Relaxed structures from a DFT study of interstitial H at the perfect screw dislocation in ZnTe (F-43m)

They can include metastable forms and reference structures, such as a clean host or a free molecule. Learned potentials proposed many of the starting structures, and made any amorphous part.

The defect in the dipole's cell (HTe288Zn288, charge +1), relaxed in r2SCAN:
577
Lattice="22.9788 -21.1906 2.1604 22.2197 21.1906 -2.162 0 0 17.2967" pbc="T T T"
Zn 32.444 11.063 -1.006
Te 14.891 10.075 -0.884
Te 29.924 10.233 -0.788
Zn 17.395 10.944 -0.706
Te 17.395 13.59 -0.708
Zn 27.392 14.604 -0.662
Te 19.928 6.567 -0.573
Te 27.426 6.685 -0.588
Te 22.41 10.134 -0.609
Zn 24.898 11.051 -0.629
Te 24.899 13.698 -0.582
Zn 19.883 14.498 -0.585
Zn 22.41 7.488 -0.536
Zn 19.95 3.921 -0.383
Te 19.867 17.146 -0.443
Zn 22.344 18.073 -0.39
Te 22.245 20.716 -0.1
Te 22.615 -0.476 0.047
Zn 25.061 0.47 0.022
Te 15.212 -0.56 0.15
Te 30 -0.422 0.087
Zn 17.654 0.369 0.053
Zn 22.713 -3.118 0.335
Te 6.104 3.155 0.343
Te 27.754 -3.947 0.44
Zn 30.257 -3.086 0.526
Zn 38.756 3.837 0.541
Zn 15.237 -3.175 0.562
Zn 8.555 4.099 0.641
Te 8.592 6.722 0.763
Te 32.82 -7.501 0.852
Te 36.17 3.034 0.945
Zn 12.748 -6.665 0.974
Te 12.746 -4.036 0.976
Zn 33.718 7.513 1.023
Te 11.115 10.142 1.018
Zn 35.342 -6.714 1.139
Te 35.358 -4.07 1.106
Zn 35.532 0.456 1.053
Zn 11.126 7.489 1.124
Te 33.71 10.158 1.114
Zn 13.634 10.965 1.246
Te 10.224 -7.482 1.261
Te 31.184 6.738 1.348
Te 13.685 2.941 1.408
Zn 31.115 4.125 1.415
Te 16.16 6.526 1.439
Zn 28.66 11.103 1.398
Zn 16.132 14.475 1.436
Zn 37.88 -3.339 1.452
Te 18.655 10.077 1.472
Te 26.168 10.193 1.523
Zn 21.144 10.99 1.548
Te 28.67 13.746 1.47
Zn 7.665 -3.078 1.55
Te 37.913 -0.683 1.578
Zn 16.17 3.863 1.63
Te 23.682 6.626 1.637
Zn 18.654 7.427 1.565
Zn 26.16 7.55 1.577
Te 21.145 13.639 1.576
Zn 23.632 14.554 1.594
Te 5.153 -3.936 1.665
Te 28.686 3.16 1.749
Te 23.609 17.203 1.748
Te 21.233 3.048 1.815
Zn 23.698 3.983 1.817
Te 7.423 -0.411 1.971
Zn 40.326 0.393 2.062
Zn 2.481 0.47 2.075
Te 18.912 -0.519 2.241
Te 26.324 -0.433 2.22
Zn 13.819 0.311 2.207
Zn 21.364 0.415 2.18
Zn 28.745 0.549 2.194
Zn 9.686 0.694 2.448
Te 21.6 -18.144 2.476
Zn 24.077 -17.209 2.457
Te 23.988 -3.99 2.521
Zn 18.974 -3.159 2.536
Zn 4.836 4.04 2.519
Te 24.056 -14.565 2.64
Zn 26.469 -3.078 2.56
Te 40.041 2.98 2.645
Zn 19.017 -13.77 2.72
Zn 26.542 -13.647 2.698
Zn 21.517 -10.202 2.726
Te 21.521 -7.552 2.695
Zn 24.009 -6.64 2.678
Te 16.499 -4.069 2.715
Te 19.024 -11.118 2.807
Te 26.549 -11 2.753
Te 29.056 -7.447 2.805
Zn 16.509 -6.706 2.829
Te 31.589 -3.911 2.778
Te 9.865 3.255 2.832
Te 16.513 -14.688 2.866
Zn 29.045 -10.099 2.882
Zn 14.01 -10.205 3.041
Zn 31.57 -6.586 2.969
Te 14.008 -7.566 3.1
Zn 34.964 4.051 3.124
Zn 34.128 -3.179 3.231
Zn 11.506 -3.086 3.168
Te 34.963 6.67 3.179
Te 36.609 -7.577 3.339
Te 34.361 -0.488 3.257
Te 12.391 6.578 3.342
Zn 32.443 11.069 3.317
Te 11.646 -0.495 3.442
Te 14.891 10.079 3.442
Zn 8.962 -6.569 3.467
Zn 12.439 3.924 3.458
Zn 29.911 7.597 3.539
Te 29.927 10.23 3.535
Te 8.976 -3.914 3.638
Te 32.41 3.306 3.575
Zn 14.906 7.427 3.562
Zn 17.393 10.955 3.612
Te 17.392 13.604 3.607
Te 39.096 -4.065 3.693
Te 19.93 6.566 3.749
Te 27.431 6.683 3.737
Te 22.414 10.134 3.714
Zn 24.901 11.05 3.694
Te 24.903 13.697 3.74
Zn 19.883 14.505 3.738
Zn 27.396 14.602 3.66
Zn 32.206 0.763 3.804
Zn 22.412 7.487 3.787
Zn 41.585 -3.176 3.886
Zn 3.873 -3.072 3.867
Te 17.478 2.995 3.856
Zn 19.951 3.92 3.94
Zn 27.424 4.048 3.904
Te 19.862 17.153 3.88
Zn 22.342 18.076 3.932
Te 24.97 3.103 4.002
Te 41.506 -0.529 4.207
Te 3.732 -0.428 4.198
Zn 6.168 0.542 4.188
Te 22.24 20.719 4.222
Zn 43.969 0.416 4.251
Zn 25.075 0.47 4.35
Te 22.625 -0.473 4.371
Te 30.026 -0.416 4.409
Zn 17.654 0.37 4.377
Te 15.212 -0.559 4.474
Te 25.349 -18.087 4.591
Zn 20.318 -17.271 4.679
Te 20.242 -4.033 4.709
Zn 22.718 -3.115 4.659
Te 6.103 3.155 4.667
Zn 22.785 -13.705 4.813
Te 27.764 -3.938 4.765
Te 20.293 -14.626 4.858
Te 27.81 -14.512 4.861
Te 22.787 -11.058 4.884
Zn 25.279 -10.145 4.906
Te 25.283 -7.494 4.855
Zn 20.261 -6.678 4.854
Zn 27.777 -6.596 4.939
Zn 15.237 -3.173 4.885
Zn 30.273 -3.093 4.87
Zn 38.744 3.864 4.895
Zn 17.775 -10.223 4.986
Te 17.773 -7.581 4.98
Zn 8.554 4.1 4.964
Zn 15.28 -13.739 5.069
Zn 30.297 -13.61 5.061
Te 30.309 -10.969 5.069
Te 8.592 6.723 5.087
Te 15.272 -11.096 5.173
Te 32.828 -7.49 5.181
Te 36.163 3.102 5.244
Zn 32.829 -10.148 5.297
Zn 12.749 -6.662 5.297
Te 12.747 -4.033 5.299
Zn 35.675 0.504 5.312
Te 11.115 10.143 5.342
Te 35.366 -4.042 5.441
Zn 11.126 7.49 5.448
Zn 33.703 7.561 5.389
Zn 35.352 -6.696 5.469
Te 33.705 10.195 5.453
Te 10.224 -7.477 5.583
Zn 13.633 10.972 5.57
Te 13.684 2.942 5.731
Te 31.181 6.75 5.687
Zn 28.663 11.102 5.722
Zn 31.117 4.136 5.792
Te 16.16 6.526 5.763
Te 18.657 10.075 5.785
Te 26.171 10.193 5.847
Te 28.671 13.746 5.794
Zn 16.136 14.478 5.756
Zn 37.85 -3.156 5.856
Zn 7.668 -3.08 5.872
Zn 18.655 7.426 5.883
Zn 26.162 7.55 5.901
Zn 21.145 10.991 5.869
Te 21.148 13.64 5.895
Zn 23.635 14.555 5.915
Te 5.157 -3.937 5.986
Zn 16.17 3.864 5.953
Te 23.683 6.626 5.961
Te 21.235 3.049 6.138
Te 28.693 3.161 6.083
Zn 23.701 3.984 6.141
Te 23.613 17.204 6.066
Te 37.858 -0.537 6.318
Te 7.425 -0.412 6.291
Zn 40.299 0.424 6.401
Zn 2.477 0.471 6.396
Te 26.345 -0.428 6.545
Zn 13.819 0.312 6.531
Zn 21.366 0.416 6.502
Zn 28.775 0.55 6.535
Te 18.915 -0.517 6.563
Te 21.607 -18.142 6.795
Zn 24.084 -17.207 6.778
Te 23.994 -3.985 6.845
Zn 9.687 0.694 6.768
Zn 4.836 4.04 6.843
Zn 18.976 -3.156 6.859
Zn 26.475 -3.073 6.887
Te 24.058 -14.564 6.961
Zn 19.025 -13.758 7.047
Zn 26.545 -13.646 7.021
Te 21.525 -7.546 7.019
Zn 24.013 -6.635 7.002
Te 16.502 -4.065 7.038
Te 40.079 3.018 6.964
Te 19.029 -11.107 7.131
Te 26.55 -10.998 7.076
Zn 21.523 -10.195 7.051
Te 29.057 -7.446 7.13
Te 31.588 -3.91 7.114
Te 16.519 -14.663 7.192
Zn 29.046 -10.098 7.207
Zn 16.513 -6.7 7.153
Te 9.864 3.255 7.156
Zn 31.57 -6.584 7.3
Zn 14.014 -10.193 7.369
Te 14.01 -7.555 7.425
Zn 11.507 -3.085 7.493
Te 34.329 -0.473 7.497
Zn 35.008 4.069 7.476
Te 34.973 6.686 7.512
Zn 34.122 -3.143 7.563
Te 36.61 -7.57 7.665
Te 12.39 6.577 7.666
Zn 32.439 11.081 7.659
Zn 8.963 -6.568 7.793
Te 11.646 -0.494 7.766
Zn 12.438 3.924 7.781
Te 14.89 10.078 7.764
Te 32.442 3.326 7.931
Zn 14.905 7.427 7.885
Zn 29.906 7.604 7.877
Te 29.925 10.236 7.865
Zn 17.397 10.94 7.928
Te 17.403 13.583 7.915
Te 39.106 -4.069 8.013
Te 8.976 -3.912 7.962
Te 22.412 10.135 8.036
Zn 24.9 11.051 8.017
Zn 27.396 14.603 7.984
Te 19.93 6.566 8.07
Te 27.428 6.684 8.064
Zn 22.412 7.488 8.11
Te 24.902 13.698 8.064
Zn 19.886 14.504 8.058
Zn 41.585 -3.157 8.214
Zn 3.877 -3.072 8.187
Zn 32.256 0.786 8.243
Te 17.477 2.995 8.179
Zn 27.423 4.05 8.235
Te 19.875 17.151 8.194
Te 24.969 3.104 8.326
Zn 19.951 3.921 8.261
Zn 22.35 18.076 8.252
Te 41.518 -0.516 8.529
Te 3.737 -0.427 8.515
Zn 6.172 0.541 8.508
Te 22.26 20.719 8.54
Zn 43.974 0.422 8.58
Te 22.627 -0.471 8.692
Te 30.048 -0.405 8.75
Zn 36.593 0.348 8.652
Zn 17.655 0.37 8.7
Zn 25.077 0.471 8.669
Te 15.212 -0.558 8.797
Te 25.348 -18.087 8.915
Zn 20.345 -17.249 8.999
Te 20.244 -4.03 9.032
Zn 22.719 -3.113 8.982
Te 6.102 3.155 8.991
Zn 22.798 -13.694 9.137
Te 27.765 -3.933 9.09
Te 20.308 -14.608 9.182
Te 27.809 -14.512 9.184
Te 22.793 -11.049 9.208
Zn 25.284 -10.139 9.23
Te 25.286 -7.489 9.179
Zn 20.264 -6.674 9.178
Zn 15.238 -3.172 9.21
Zn 30.275 -3.086 9.21
Zn 38.764 3.895 9.204
Zn 17.78 -10.215 9.311
Te 17.775 -7.575 9.304
Zn 27.779 -6.591 9.264
Zn 8.553 4.099 9.288
Zn 15.289 -13.724 9.402
Zn 30.297 -13.61 9.385
Te 30.308 -10.97 9.393
Te 36.283 2.964 9.446
Te 8.591 6.721 9.411
Te 15.276 -11.083 9.498
Te 32.828 -7.492 9.507
Zn 32.828 -10.147 9.622
Zn 12.75 -6.659 9.624
Te 12.747 -4.031 9.625
Zn 33.707 7.552 9.724
Te 11.113 10.139 9.666
Zn 35.349 -6.672 9.791
Te 35.349 -4.03 9.778
Zn 11.124 7.488 9.772
Te 33.708 10.187 9.785
Te 10.223 -7.467 9.915
Zn 13.629 10.971 9.892
Te 31.18 6.752 10.019
Te 13.683 2.941 10.055
Zn 31.123 4.137 10.133
Te 16.16 6.524 10.085
Te 18.657 10.07 10.109
Zn 28.658 11.107 10.05
Te 28.668 13.75 10.121
Zn 16.145 14.428 10.066
Zn 37.854 -3.186 10.173
Zn 7.668 -3.079 10.197
Zn 18.655 7.422 10.207
Zn 26.158 7.552 10.226
Te 26.167 10.195 10.172
Zn 21.144 10.991 10.193
Te 21.146 13.64 10.219
Zn 23.633 14.555 10.24
Te 5.156 -3.936 10.31
Zn 16.169 3.862 10.277
Te 23.68 6.627 10.285
Te 28.692 3.163 10.41
Te 23.612 17.204 10.392
Te 21.231 3.05 10.461
Zn 23.696 3.985 10.463
Te 7.423 -0.412 10.616
Te 37.852 -0.586 10.702
Zn 40.283 0.373 10.734
Zn 2.491 0.473 10.716
Zn 21.365 0.417 10.823
Te 18.913 -0.517 10.886
Te 26.335 -0.428 10.867
Zn 13.818 0.311 10.855
Zn 28.763 0.549 10.855
Te 21.612 -18.136 11.122
Zn 24.086 -17.206 11.105
Zn 9.686 0.693 11.093
Te 23.991 -3.984 11.169
Zn 18.976 -3.156 11.182
Zn 26.472 -3.073 11.212
Zn 4.836 4.04 11.168
Te 24.061 -14.562 11.286
Zn 26.546 -13.646 11.346
Te 21.526 -7.542 11.343
Zn 24.014 -6.633 11.327
Te 40.076 2.994 11.278
Zn 19.042 -13.744 11.374
Te 26.549 -11 11.401
Zn 21.528 -10.189 11.376
Te 16.501 -4.065 11.363
Te 31.579 -3.924 11.44
Te 16.544 -14.642 11.516
Te 19.036 -11.097 11.456
Zn 29.043 -10.102 11.531
Te 29.05 -7.452 11.454
Zn 16.512 -6.701 11.479
Te 9.863 3.253 11.48
Zn 31.561 -6.588 11.621
Zn 14.014 -10.194 11.698
Te 34.246 -0.504 11.729
Zn 35.041 3.934 11.733
Te 14.01 -7.557 11.751
Zn 11.506 -3.085 11.819
Te 34.99 6.586 11.799
Zn 34.103 -3.105 11.924
Te 36.605 -7.574 11.986
Te 12.389 6.574 11.99
Zn 32.44 11.073 11.987
Zn 8.961 -6.564 12.124
Te 11.646 -0.494 12.091
Zn 12.437 3.922 12.106
Te 14.89 10.073 12.086
Te 32.451 3.27 12.243
Zn 14.904 7.424 12.208
Zn 29.902 7.607 12.2
Te 29.922 10.239 12.191
Te 17.406 13.567 12.242
Te 39.142 -4.135 12.296
Te 8.974 -3.91 12.29
Zn 17.399 10.928 12.256
Zn 24.897 11.052 12.342
Zn 27.392 14.605 12.31
Te 19.927 6.568 12.398
Te 27.424 6.686 12.388
Zn 22.409 7.488 12.435
Te 22.409 10.135 12.362
Te 24.899 13.699 12.39
Zn 19.885 14.5 12.384
Zn 41.595 -3.169 12.529
Zn 3.876 -3.072 12.513
Te 17.476 2.994 12.503
Te 19.872 17.147 12.523
Zn 32.245 0.718 12.594
Te 24.962 3.103 12.649
Zn 19.949 3.922 12.587
Zn 27.414 4.05 12.555
Zn 22.347 18.073 12.578
Te 41.563 -0.53 12.838
Te 3.737 -0.427 12.843
Zn 6.172 0.541 12.835
Zn 36.416 0.319 12.947
Zn 44.002 0.422 12.896
Te 22.26 20.716 12.871
Te 22.619 -0.474 13.016
Zn 17.654 0.37 13.024
Zn 25.067 0.47 12.989
Te 15.212 -0.559 13.122
Te 30.003 -0.415 13.079
Te 25.349 -18.085 13.243
Zn 20.333 -17.262 13.327
Zn 22.715 -3.115 13.306
Te 6.102 3.155 13.316
Te 20.239 -4.033 13.357
Te 27.756 -3.941 13.416
Te 20.308 -14.616 13.508
Te 27.809 -14.512 13.51
Zn 22.796 -13.699 13.462
Te 22.792 -11.053 13.533
Te 25.282 -7.494 13.505
Zn 20.26 -6.678 13.504
Zn 15.237 -3.174 13.535
Zn 30.262 -3.084 13.523
Zn 38.76 3.864 13.51
Zn 17.774 -10.224 13.637
Zn 25.282 -10.143 13.555
Te 17.771 -7.582 13.629
Zn 27.774 -6.596 13.588
Zn 8.553 4.097 13.613
Zn 15.284 -13.746 13.72
Zn 30.296 -13.612 13.71
Te 30.306 -10.973 13.717
Te 8.59 6.72 13.736
Te 15.271 -11.101 13.823
Te 32.825 -7.498 13.827
Te 36.273 2.928 13.785
Zn 32.825 -10.151 13.946
Te 12.746 -4.034 13.95
Zn 12.749 -6.662 13.95
Zn 33.726 7.496 14.014
Te 11.113 10.136 13.99
Zn 35.343 -6.678 14.115
Te 35.36 -4.043 14.102
Zn 11.124 7.485 14.097
Te 33.713 10.145 14.095
Te 10.223 -7.474 14.242
Zn 13.631 10.961 14.216
Te 31.183 6.74 14.33
Zn 37.894 -3.239 14.419
Te 13.684 2.941 14.38
Zn 31.122 4.127 14.413
Te 16.159 6.525 14.411
Te 18.654 10.075 14.444
Zn 28.655 11.107 14.374
Te 28.667 13.75 14.445
Zn 16.15 14.413 14.392
Zn 7.665 -3.078 14.524
Zn 18.654 7.425 14.537
Zn 26.155 7.552 14.55
Te 26.165 10.195 14.497
Zn 21.143 10.989 14.52
Te 21.143 13.638 14.547
Te 5.153 -3.935 14.637
Zn 16.169 3.862 14.602
Te 23.678 6.626 14.609
Zn 23.631 14.554 14.567
Te 28.686 3.162 14.725
Te 23.608 17.203 14.72
Te 21.229 3.049 14.786
Zn 23.693 3.984 14.788
Te 37.86 -0.687 14.862
Te 7.423 -0.41 14.943
Zn 40.251 0.323 14.999
Zn 2.491 0.471 15.046
Zn 21.362 0.415 15.148
Te 18.911 -0.519 15.211
Te 26.313 -0.433 15.194
Zn 13.819 0.311 15.18
Zn 28.732 0.549 15.172
Zn 24.08 -17.206 15.432
Zn 9.686 0.694 15.42
Te 21.607 -18.14 15.452
Te 23.984 -3.99 15.494
Zn 18.973 -3.159 15.508
Zn 26.464 -3.078 15.533
Zn 4.835 4.039 15.493
Te 24.059 -14.563 15.613
Te 40.044 2.954 15.604
Zn 19.032 -13.756 15.695
Zn 26.545 -13.646 15.671
Te 26.55 -10.999 15.726
Zn 21.522 -10.196 15.7
Te 21.521 -7.548 15.668
Zn 24.009 -6.638 15.651
Te 16.499 -4.071 15.688
Te 16.536 -14.667 15.837
Te 19.03 -11.107 15.781
Te 29.057 -7.447 15.777
Zn 16.509 -6.707 15.803
Te 31.6 -3.906 15.753
Te 9.864 3.254 15.805
Zn 29.045 -10.098 15.854
Zn 31.569 -6.574 15.937
Zn 14.01 -10.208 16.019
Te 14.007 -7.568 16.075
Zn 11.506 -3.086 16.143
Zn 34.997 3.892 16.051
Te 34.983 6.556 16.123
Zn 34.126 -3.06 16.222
Te 34.403 -0.446 16.169
Te 36.609 -7.586 16.306
Te 12.39 6.576 16.315
Zn 8.96 -6.565 16.446
Te 11.646 -0.495 16.415
Zn 12.438 3.923 16.431
Te 32.417 3.238 16.536
Zn 14.906 7.424 16.534
Zn 29.905 7.601 16.511
Te 39.143 -4.151 16.608
Te 8.974 -3.91 16.614
Zn 3.873 -3.073 16.84
Zn 32.239 0.666 16.805
Te 17.477 2.994 16.829
Zn 41.592 -3.178 16.86
Zn 27.414 4.05 16.871
Te 24.962 3.102 16.973
H 37.99 -0.596 17.13
Te 41.535 -0.528 17.155
Te 3.736 -0.428 17.172
Zn 43.987 0.416 17.22
Zn 6.171 0.541 17.162
Te 25.348 -18.087 17.567
Zn 20.304 -17.281 17.654
Te 20.237 -4.037 17.682
Te 20.295 -14.632 17.832
Te 27.808 -14.513 17.834
Zn 22.784 -13.708 17.787
Te 25.28 -7.498 17.828
Zn 20.256 -6.682 17.828
Te 22.786 -11.06 17.857
Zn 25.277 -10.148 17.879
Zn 27.773 -6.601 17.909
Zn 15.274 -13.764 18.035
Zn 30.295 -13.613 18.034
Te 30.305 -10.974 18.041
Zn 17.768 -10.233 17.96
Te 17.768 -7.589 17.953
Te 15.266 -11.117 18.146
Zn 32.824 -10.156 18.269
